According to transition-state theory on optB88-vdW//r2SCAN+rVV10, the reaction C6H6N* + H2 → aniline + H* at a full inhibitor layer of aniline (bound by aniline + OH* → C6H6N* + H2O; 3.6 per nm²) on OH-terminated wz-CoO(0001), 5.7 bridge-bonded OH per nm², a model for cobalt's native oxide (surface cell area 1.40 nm², p = 10 Pa) (remark: r2SCAN+rVV10 missed its lab check on layers' densities and losses; includes a rearrangement of the surface; the reference surface relaxed to a lower form; the surface rearranged as it relaxed; this method nearly closes the oxide's gap) has an Arrhenius activation energy at 250 °C, relative to the adsorbed state of 0.58 eV and a log10 of the rate constant from the adsorbed state in s⁻¹ at 250 °C of 5.5.

At the transition-state theory on rev-vdW-DF2//r2SCAN+rVV10 level, the reaction Hf(NMe2)4 → C8H23HfN4* + H* (by C-H scission; Hf(NMe2)4 = tetrakis(dimethylamido)hafnium) at a full inhibitor layer of C6H6 (bound by C6H6 → C6H6*; 2.5 per nm²) on bare Ru(0001) (1.57 nm² cell, gas at 10 Pa) (remark: not checked against measurements; includes a rearrangement of the surface; the inhibitors move aside, over an unknown barrier; with estimated vibrations) shows an Arrhenius activation energy at 250 °C, relative to the adsorbed state of 1.56 eV, a log10 of the rate constant from the adsorbed state in s⁻¹ at 250 °C of -6.4, a log10 k_r (reverse reaction, k_r in s⁻¹) at 250 °C of 4.3 and a log10 of the reaction probability per impingement at T = 250 °C of -19.9.

At the transition-state theory on HSE06-D3(BJ)//r2SCAN+rVV10 level, the reaction N-H* + SiH3Cl → N-SiH3* + HCl on amorphous Si₃N₄, surface groups: 4.3 NH₂/nm² + 4.3 NH/nm² (surface cell area 1.16 nm², p = 10 Pa) (remark: r2SCAN+rVV10 missed its lab check on sticking probabilities; its edge-sharing tetrahedra may be unusually reactive; one patch of a glass that a learned potential made; the slab has a lower form) shows an Arrhenius activation energy at 250 °C, relative to the adsorbed state of 0.68 eV, a log10 of the rate constant from the adsorbed state in s⁻¹ at 250 °C of 6.4 and a log10 of the reaction probability per impingement at T = 250 °C of -2.0.

At the transition-state theory on rev-vdW-DF2//r2SCAN+rVV10 level, the reaction O-H* + Ge2H6 → O-GeH2(GeH3)* + H2 on amorphous SiO₂ surface with an OH density of 4.1 nm⁻² (surface cell area 1.45 nm², p = 10 Pa) (remark: this method missed its lab check on sticking probabilities; one patch of a glass that a learned potential made; the slab has a lower form) shows an Arrhenius activation energy at 250 °C, relative to the adsorbed state of 1.58 eV, a log10 of the rate constant from the adsorbed state in s⁻¹ at 250 °C of -3.5, a log10 k_r (reverse reaction, k_r in s⁻¹) at 250 °C of -5.3 and a log10 of the reaction probability per impingement at T = 250 °C of -15.2.